DFT results

r2SCAN+rVV10 run on clean Si0.5Ge0.5(001)-(2×1) surface of a layer commensurate with the silicon lattice (−2.0% in-plane strain), reaction BH3(g) → BH2* + H* (dissociative adsorption; BH2 goes to the Ge atom and H to the Si atom) at the two atoms of one dimer (bare Si and bare Ge), 2.36 nm² cell (remark: one random arrangement of the alloy; other bonds change too) finished: new B-Ge bond length in the product = 1.99 Å, new H-Si bond length in the product = 1.50 Å